First-principles data

crystal  system  method  widest C–Co–Si angle [°]
gaseous Co(SiCl3)(CO)4⁻  doublet, anion of: tetracarbonyl(trichlorosilyl)cobalt  ωB97X-D3(BJ)  175